Relaxed structures from a DFT study of a kink in the B step (close-packed, with a triangular microfacet) on the (111) surface of Co (Fm-3m); unreconstructed, from the vicinal (9 11 5) surface with kinks 6.1 Å apart and terraces 7.1 Å wide

They can include metastable forms, forms that only their symmetry keeps from distorting, and reference structures, such as a clean host or a free molecule. Many lattices were held, and may come from another functional.

A slab (21 Co atoms, net moment 34.6 μB), relaxed in PBEsol:
21
Lattice="2.4482 0 0 0 7.3446 0 0 0 23.5" pbc="T T F"
Co 0 1.668 6.1
Co 1.224 3.672 6.618
Co 0 5.702 7.17
Co 1.224 0.383 7.679
Co 0 2.444 8.286
Co 1.224 4.495 8.855
Co 0 6.529 9.437
Co 1.224 1.211 10.018
Co 0 3.258 10.615
Co 1.224 5.306 11.178
Co 0 0 11.75
Co 1.224 2.039 12.322
Co 0 4.087 12.885
Co 1.224 6.134 13.482
Co 0 0.816 14.063
Co 1.224 2.85 14.645
Co 0 4.901 15.214
Co 1.224 6.962 15.821
Co 0 1.643 16.33
Co 1.224 3.673 16.882
Co 0 5.677 17.4

A slab (52 Co atoms, net moment 86 μB), relaxed in PBEsol:
52
Lattice="6.4774 0 0 2.3133 6.9708 0 0 0 23.7" pbc="T T F"
Co 1.157 1.386 6.137
Co 5.336 2.158 6.341
Co 3.01 2.867 6.535
Co 7.174 3.637 6.763
Co 4.865 4.409 6.968
Co 2.551 5.164 7.167
Co 6.705 5.932 7.401
Co 4.395 6.7 7.583
Co 6.229 0.492 7.793
Co 3.918 1.249 8.004
Co 1.614 2.037 8.305
Co 5.777 2.81 8.526
Co 3.467 3.581 8.736
Co 7.644 4.355 8.973
Co 5.339 5.114 9.203
Co 3.024 5.884 9.413
Co 7.176 6.652 9.661
Co 2.544 0.44 9.891
Co 6.702 1.204 10.129
Co 4.382 1.972 10.354
Co 2.073 2.748 10.607
Co 6.241 3.515 10.834
Co 3.933 4.286 11.054
Co 8.098 5.061 11.277
Co 5.783 5.821 11.512
Co 3.473 6.586 11.733
Co 5.318 0.385 11.967
Co 3.008 1.15 12.188
Co 0.693 1.909 12.423
Co 4.858 2.685 12.646
Co 2.549 3.456 12.866
Co 6.718 4.223 13.093
Co 4.409 4.999 13.346
Co 2.089 5.767 13.571
Co 6.247 6.531 13.809
Co 1.615 0.319 14.039
Co 5.767 1.086 14.287
Co 3.452 1.857 14.497
Co 1.147 2.615 14.727
Co 5.324 3.39 14.964
Co 3.014 4.161 15.174
Co 7.177 4.934 15.395
Co 4.873 5.721 15.696
Co 2.562 6.479 15.907
Co 4.396 0.271 16.117
Co 2.086 1.038 16.299
Co 6.239 1.806 16.533
Co 3.926 2.562 16.732
Co 1.617 3.334 16.937
Co 5.781 4.104 17.165
Co 3.455 4.813 17.359
Co 7.634 5.585 17.563

A slab (16 Co atoms, net moment 26.6 μB), relaxed in PBEsol:
16
Lattice="2.4482 0 0 0 7.3446 0 0 0 20.7" pbc="T T F"
Co 0.612 6.77 6.133
Co 1.836 1.426 6.655
Co 0.612 3.462 7.197
Co 1.836 5.488 7.721
Co 0.612 0.2 8.326
Co 1.836 2.251 8.89
Co 0.612 4.282 9.473
Co 1.836 6.317 10.049
Co 0.612 1.028 10.651
Co 1.836 3.063 11.227
Co 0.612 5.094 11.81
Co 1.836 7.144 12.374
Co 0.612 1.856 12.979
Co 1.836 3.882 13.503
Co 0.612 5.919 14.045
Co 1.836 0.575 14.567

A slab (40 Co atoms, net moment 66.8 μB), relaxed in PBEsol:
40
Lattice="6.4774 0 0 2.3133 6.9708 0 0 0 21" pbc="T T F"
Co 6.71 5.979 6.165
Co 4.416 6.755 6.361
Co 6.253 0.504 6.554
Co 3.94 1.272 6.779
Co 1.632 2.045 6.993
Co 5.791 2.803 7.187
Co 3.469 3.566 7.429
Co 7.637 4.334 7.618
Co 5.305 5.101 7.831
Co 2.998 5.859 8.034
Co 7.172 6.645 8.33
Co 2.537 0.445 8.547
Co 6.704 1.212 8.759
Co 4.398 1.985 8.993
Co 2.095 2.746 9.236
Co 6.254 3.512 9.435
Co 3.935 4.277 9.688
Co 8.097 5.043 9.916
Co 5.782 5.811 10.143
Co 3.463 6.576 10.362
Co 5.327 0.395 10.638
Co 3.008 1.16 10.857
Co 0.694 1.927 11.084
Co 4.856 2.694 11.312
Co 2.537 3.459 11.565
Co 6.696 4.224 11.764
Co 4.393 4.986 12.007
Co 2.087 5.758 12.241
Co 6.254 6.525 12.453
Co 1.619 0.326 12.67
Co 5.793 1.112 12.966
Co 3.486 1.87 13.169
Co 1.154 2.637 13.382
Co 5.321 3.405 13.571
Co 3 4.168 13.813
Co 7.159 4.926 14.007
Co 4.851 5.699 14.221
Co 2.538 6.467 14.446
Co 4.375 0.216 14.639
Co 2.081 0.992 14.835
